First-principles data

PET-MAD gives the (001) surface of epsilon1-Cu3Ge (Pmmn) an adsorption energy of intact H2S from a machine-learned potential, with geometries optimized by the same potential of -0.52 eV.